Crystal & System & Theory & Remark & Energy (enthalpy) relative to AbBcBbA BcCaCcB stacking [meV per unit cell] & Interlayer spacing d (between the facing atomic planes) [Å] \\
\hline
parallel WSi₂N₄ bilayer in the intermediate stacking midway from AbBcBbA BcCaCcB to AbBcBbA CaAbAaC & 2 GPa out-of-plane compression, bottom-to-top site notation, anions capitalized & LDA & not checked against measurements & 18.40 & 2.887 \\